Calculated properties

Task: estimate the r2SCAN+rVV10 result for a 5-atom Re cluster on monolayer MoS2 (lowest flat-lying form).
Answer: shortest Re-Re distance within the cluster 2.23 Å, shortest distance to a surface S atom 2.27 Å, net Bader charge on the cluster 1.17 e, net Hirshfeld spin moment on the cluster 1.1 μB and adhesion energy against the free cluster frozen in this shape (positive if bound) 5.33 eV

Task: estimate the DFT-PBEsol result for Rh(111)-supported Re4 cluster (lowest heaped or upright form).
Answer: shortest Re-Re distance within the cluster 2.40 Å, shortest distance to a surface Rh atom 2.44 Å, net Bader charge on the cluster 0.94 e, net Hirshfeld spin moment on the cluster 0.0 μB and adhesion energy against the free cluster frozen in this shape (positive if bound) 14.10 eV

Q: What does r2SCAN+rVV10 give for a 2-atom Re cluster on α-cristobalite SiO2(101) with 2.4 OSiMe3 and 2.4 OH per nm² (lowest heaped or upright form) (remark: may include a change of the surface itself; an atom lies within the surface)?
A: The shortest Re-Re distance within the cluster is 2.07 Å, the shortest distance to a surface O atom is 2.21 Å, the net Bader charge on the cluster is 0.14 e, the net Hirshfeld spin moment on the cluster is 1.9 μB and the adhesion energy against the free cluster frozen in this shape (positive if bound) is 1.34 eV.